Simulation summary

Formula  Space group  Case  Method  Isotropic aggregate V_P [km/s]  Polycrystalline transverse sound velocity [km/s]  Debye temperature (elastic) [K]  lab value
cubic TiRuIrAl  F-43m  -  PET-OMAD-S (machine-learned potential)  5.901  3.352  463.2  -
CaAuSb  F-43m  -  PET-OMAD-S (machine-learned potential)  3.625  2.001  226.7  -
NaNCO  R3m  +1% biaxial strain in the (11-20) plane  PBEsol  4.248  1.897  261.8  -
zinc-blende boron phosphide  F-43m  (001) biaxial strain, ε = -1.5%  PBEsol  11.53  7.397  1078  unstrained BP (F-43m): Debye temperature 985 K